First-principles data

compound	functional	remark	nearest-neighbour distance to Co at the saddle point for the most facile hop [Å]	elevation above the unadsorbed surface's outermost atom at the activated state of the easiest hop [Å]	Bader charge at the transition state of the lowest-barrier hop [e]	absolute Hirshfeld spin moment of the adatom at the saddle point of the easiest hop [μ_B]
isolated Cu adatom on Co(0001) with 25% Mo in the top layer	RPBE	the added element's arrangement is assumed	2.33	2.00	0.00	0.01